Calculated properties

Formula, Case, Method, Remark, "Minimum principal component of the elastic dipole tensor, charge state +1, Fermi level at the valence band maximum (positive for expansion) [eV]", "Elastic dipole tensor, middle principal component, q = +1, EF at VBM, positive if the defect expands the lattice [eV]", "Most positive principal value of the elastic dipole tensor for charge state +1, Fermi level pinned at the VBM (positive for an expansive defect) [eV]"
monoclinic Ga2O3, "Mn_Ga, in its lowest form at each charge", DD-r²SCAN, the supercell may bias an open shell's anisotropy; not checked against measurements, -3.9, -3.9, -2.0